Simulation summary

MgHfPt$_6$ in P4/mmm, no. 123 was studied in r²SCAN, where its imaginary part of the interband dielectric function at 3 eV equals 23 and its imaginary part of the interband dielectric function at 5 eV equals 9.9.